According to RPBE, interstitial O at the Σ75 (3 $\bar{4}$ 0)/(2 $\bar{1}$1 10) 52.2° asymmetric grain boundary in CsCl-type NiAl (MLIP stability rank 73/141 (rank 1 most stable), solute coverage 0.81 atoms/nm²) (remark: not checked against measurements; counted from an added atom in the bulk, though it's lower there on a host's site; it moved off that site as it relaxed; may depend on the cell's size) has a segregation energy from an interstitial site in bulk NiAl (negative if bound) of -1.37 eV.